Computed values

harmonic phonons (r2SCAN, with PBEsol+U's Born charges) gives Sr4CoSbO8 in Cmmm a min. optical phonon freq. at Γ (DFT-r2SCAN, neg. if imag.) of -21 cm-1, a max. phonon frequency at q = 0 (r2SCAN, without NAC) of 752 cm-1, a minimum r2SCAN phonon frequency at cell-doubling zone-boundary points (negative if imaginary) of -22 cm-1, a largest imaginary phonon frequency (r2SCAN, given as negative, 0 if none) of -22 cm-1 and an ω_max (r2SCAN) of 754 cm-1.
r2SCAN, harmonic predicts that Cs2KAsF6 in Fm-3m has a min. optical phonon freq. at Γ (DFT-r2SCAN, neg. if imag.) of -32 cm-1, a max. phonon frequency at q = 0 (r2SCAN, without NAC) of 475 cm-1, a minimum r2SCAN phonon frequency at cell-doubling zone-boundary points (negative if imaginary) of -97 cm-1, a largest imaginary phonon frequency (r2SCAN, given as negative, 0 if none) of -97 cm-1 and an ω_max (r2SCAN) of 475 cm-1.
r2SCAN, harmonic predicts that rock-salt ThN in Fm-3m has a min. optical phonon freq. at Γ (DFT-r2SCAN, neg. if imag.) of 357 cm-1, a max. phonon frequency at q = 0 (r2SCAN, without NAC) of 357 cm-1, a minimum r2SCAN phonon frequency at cell-doubling zone-boundary points (negative if imaginary) of 93 cm-1, a largest imaginary phonon frequency (r2SCAN, given as negative, 0 if none) of 0 cm-1, an ω_max (r2SCAN) of 383 cm-1 and a mean vibrational frequency from the r²SCAN functional of 216 cm-1.
r2SCAN, harmonic gives Sn5S6 in C2/m a min. optical phonon freq. at Γ (DFT-r2SCAN, neg. if imag.) of -42 cm-1, a max. phonon frequency at q = 0 (r2SCAN, without NAC) of 271 cm-1, a minimum r2SCAN phonon frequency at cell-doubling zone-boundary points (negative if imaginary) of -43 cm-1, a largest imaginary phonon frequency (r2SCAN, given as negative, 0 if none) of -43 cm-1 and an ω_max (r2SCAN) of 288 cm-1.